[r2SCAN on HSE06 geometries] bixbyite In2O3, complex of Ti replacing In and C replacing O, charge +2, spin 1/2, on the In site with 6 O at a mean 2.19 Å, about C1 symmetry: net spin on all the C atoms = 0.56 electrons, net spin on all the In atoms = 0.10 electrons, net spin on all the O atoms = 0.32 electrons, net spin on all the Ti atoms = 0.02 electrons